DFT results

- gas-phase reaction As(tBu)Cl2 → AsCl2 + tBu: a collision-limit estimate on ωB97M(2)//PBE0-D3(BJ) (remark: not checked against measurements) log10 of an upper bound on the high-pressure rate constant in s⁻¹ (200 °C) -7.8, log10 of an upper bound on the high-pressure rate constant in s⁻¹ (300 °C) -3.0, log10 of an upper bound on the high-pressure rate constant in s⁻¹ (400 °C) 0.4
- the gas-phase reaction AsH2(NH2) → AsH2 + NH2: a collision-limit estimate on CCSD(T)//PBE0-D3(BJ) (remark: not checked against measurements) log10 of an upper bound on the high-pressure rate constant in s⁻¹ (200 °C) -11.4, log10 of an upper bound on the high-pressure rate constant in s⁻¹ (300 °C) -6.3, log10 of an upper bound on the high-pressure rate constant in s⁻¹ (400 °C) -2.8
- gas-phase reaction MgCp2 → MgCp + Cp: a collision-limit estimate on ωB97M-V//PBE0-D3(BJ) (remark: not checked against measurements) log10 of an upper bound on the high-pressure rate constant in s⁻¹ (200 °C) -18.6, log10 of an upper bound on the high-pressure rate constant in s⁻¹ (300 °C) -11.9, log10 of an upper bound on the high-pressure rate constant in s⁻¹ (400 °C) -7.2
- the gas-phase reaction Ru(EtCp)Et(CO)2 → Ru(EtCp)(CO)2 + Et: a collision-limit estimate on CCSD(T)//PBE0-D3(BJ) (remark: not checked against measurements) log10 of an upper bound on the high-pressure rate constant in s⁻¹ (200 °C) -4.9, log10 of an upper bound on the high-pressure rate constant in s⁻¹ (300 °C) -0.5, log10 of an upper bound on the high-pressure rate constant in s⁻¹ (400 °C) 2.6
- gas-phase reaction BMe2(NEtMe) → BMe2 + NEtMe: a collision-limit estimate on ωB97M(2)//PBE0-D3(BJ) (remark: not checked against measurements) log10 of an upper bound on the high-pressure rate constant in s⁻¹ (200 °C) -37.2, log10 of an upper bound on the high-pressure rate constant in s⁻¹ (300 °C) -27.1, log10 of an upper bound on the high-pressure rate constant in s⁻¹ (400 °C) -20.1
- gas-phase reaction In(NCO)3 → In(NCO)2 + NCO: a collision-limit estimate on ωB97M-V//PBE0-D3(BJ) (remark: not checked against measurements) log10 of an upper bound on the high-pressure rate constant in s⁻¹ (200 °C) -19.4, log10 of an upper bound on the high-pressure rate constant in s⁻¹ (300 °C) -12.7, log10 of an upper bound on the high-pressure rate constant in s⁻¹ (400 °C) -8.0
- gas-phase reaction Ru(MeCp)(dmpd) → Ru(MeCp) + dmpd, dmpd: 2,4-dimethylpentadienyl: a collision-limit estimate on ωB97M(2)//PBE0-D3(BJ) (remark: not checked against measurements; far from the other functionals) log10 of an upper bound on the high-pressure rate constant in s⁻¹ (200 °C) -40.1, log10 of an upper bound on the high-pressure rate constant in s⁻¹ (300 °C) -29.4, log10 of an upper bound on the high-pressure rate constant in s⁻¹ (400 °C) -21.9
- the gas-phase reaction ZnCl(OSiH3) → Zn(OSiH3) + Cl: a collision-limit estimate on r²SCAN-D4//PBE0-D3(BJ) (remark: not checked against measurements) log10 of an upper bound on the high-pressure rate constant in s⁻¹ (200 °C) -30.7, log10 of an upper bound on the high-pressure rate constant in s⁻¹ (300 °C) -22.4, log10 of an upper bound on the high-pressure rate constant in s⁻¹ (400 °C) -16.6
- gas-phase reaction SbH2(OH) → SbH2 + OH: a collision-limit estimate on CCSD(T)//PBE0-D3(BJ) (remark: not checked against measurements) log10 of an upper bound on the high-pressure rate constant in s⁻¹ (200 °C) -17.3, log10 of an upper bound on the high-pressure rate constant in s⁻¹ (300 °C) -11.3, log10 of an upper bound on the high-pressure rate constant in s⁻¹ (400 °C) -7.0
- gas-phase reaction ReCp(CO)2(CNMe) → ReCp(CO)2 + CNMe, CNMe: methyl isocyanide: a collision-limit estimate on r²SCAN-D4//PBE0-D3(BJ) (remark: not checked against measurements) log10 of an upper bound on the high-pressure rate constant in s⁻¹ (200 °C) -15.8, log10 of an upper bound on the high-pressure rate constant in s⁻¹ (300 °C) -9.9, log10 of an upper bound on the high-pressure rate constant in s⁻¹ (400 °C) -5.8
- gas-phase reaction In(NMe2) → In + NMe2: a collision-limit estimate on PBE0-D3(BJ) (remark: not checked against measurements; spin-orbit coupling is treated only roughly) log10 of an upper bound on the high-pressure rate constant in s⁻¹ (200 °C) -9.0, log10 of an upper bound on the high-pressure rate constant in s⁻¹ (300 °C) -4.6, log10 of an upper bound on the high-pressure rate constant in s⁻¹ (400 °C) -1.5
- gas-phase reaction Fe(dmbd)(CO)3 → Fe(CO)3 + dmbd, dmbd: 2,3-dimethylbutadiene: a collision-limit estimate on PBE0-D3(BJ) (remark: not checked against measurements) log10 of an upper bound on the high-pressure rate constant in s⁻¹ (200 °C) -4.4, log10 of an upper bound on the high-pressure rate constant in s⁻¹ (300 °C) 0.0, log10 of an upper bound on the high-pressure rate constant in s⁻¹ (400 °C) 3.2
- gas-phase reaction SOCl2 → SOCl + Cl: a collision-limit estimate on ωB97M(2)//PBE0-D3(BJ) (remark: not checked against measurements) log10 of an upper bound on the high-pressure rate constant in s⁻¹ (200 °C) -6.2, log10 of an upper bound on the high-pressure rate constant in s⁻¹ (300 °C) -2.2, log10 of an upper bound on the high-pressure rate constant in s⁻¹ (400 °C) 0.6
- the gas-phase reaction MgCl(NH2) → MgCl + NH2: a collision-limit estimate on ωB97M(2)//PBE0-D3(BJ) (remark: not checked against measurements) log10 of an upper bound on the high-pressure rate constant in s⁻¹ (200 °C) -20.1, log10 of an upper bound on the high-pressure rate constant in s⁻¹ (300 °C) -13.6, log10 of an upper bound on the high-pressure rate constant in s⁻¹ (400 °C) -9.1
- gas-phase reaction ZrCl4(py) → ZrCl4 + pyridine, py: pyridine: a collision-limit estimate on PBE0-D3(BJ) (remark: not checked against measurements) log10 of an upper bound on the high-pressure rate constant in s⁻¹ (200 °C) 7.7, log10 of an upper bound on the high-pressure rate constant in s⁻¹ (300 °C) 9.5, log10 of an upper bound on the high-pressure rate constant in s⁻¹ (400 °C) 10.7
- gas-phase reaction ZnMe(Me-amd) → Zn(Me-amd) + Me, Me-amd: N,N'-dimethylacetamidinato: a collision-limit estimate on CCSD(T)//PBE0-D3(BJ) (remark: not checked against measurements) log10 of an upper bound on the high-pressure rate constant in s⁻¹ (200 °C) -17.3, log10 of an upper bound on the high-pressure rate constant in s⁻¹ (300 °C) -11.1, log10 of an upper bound on the high-pressure rate constant in s⁻¹ (400 °C) -6.8